Calculated properties

hybrid DFT (HSE06) predicts that tetragonal MnFePd₂ [#139] (remark: not the ground state) has a minimum optical phonon frequency ω_min at the Γ point (imaginary modes negative) of 137.2 1/cm.
DFT (PBEsol) gives Ag2HgGeS4 [Pmn21] (on the lattice of Ag2HgGeSe4) an optical reflectance for 589 nm light of 30.01 %, a RI at 589 nm of 3.125, an extinction coefficient at 589 nm of 0.919, a RI at 193 nm of 2.108 and an extinction coefficient at 193 nm of 1.667.
vdW-DF-cx predicts that rhombohedral Ti₄MnSe₈ [#166] has an electronic DOS in a window of about ±0.4 eV centered on the Fermi energy of 0.539 states/eV per atom, a spin polarization near the Fermi level of 2.22 % and a largest local magnetic moment (spin contribution) of 4.015 Bohr magnetons.
DFT (LDA) gives monoclinic Ge₂H₆Zn [#14] a direction-averaged hole mass mh (harmonic mean) of 1.022 m_e.
DFT (LDA) predicts that trigonal SiSe₂ [#164] has a calculated band gap Eg of 0.32 eV. When SiSe2 (phase not stated) is measured, the band gap is 2.4 eV.
MACE-MPA-0 (machine-learned potential) gives monoclinic CrPd₆Au₂ [#12] (remark: not the ground state; without LO-TO splitting) a highest phonon wavenumber at q = 0 (without LO–TO splitting) of 176 1/cm.
SCAN+rVV10 gives tetragonal RbCuMnTe₂ [#119] (+1.2% axial strain in the [001] direction) a largest local magnetic moment (spin contribution) of 4.286 Bohr magnetons, an elastic strain energy of 0.415 meV/atom and an axial stress under uniaxial loading (tensile positive) of 0.411 GPa.
BEEF-vdW gives Cr3Au [Pm-3n] an electronic DOS in a window of about ±0.2 eV centered on the Fermi energy of 1.207 states/eV per atom, a single-crystal elastic constant C11 of 209.2 GPa, a single-crystal elastic constant C12 of 223.7 GPa and a single-crystal elastic constant C44 of 9.38 GPa.